DFT results

compound  space group  system  theory  remark  result
Sc5GaN6  No. 164  -  PBE  doubtful: the gap is so narrow that the bands may be inverted  m_e* 0.29 m0
ditantalum pentoxide  No. 65  +1% biaxial strain in the (001) plane  rev-vdW-DF2  -  directionally averaged hole effective mass (harmonic mean) 2.072 m0; strain energy per atom 4.818 meV atom⁻¹; average in-plane stress (tensile positive) 5.480 GPa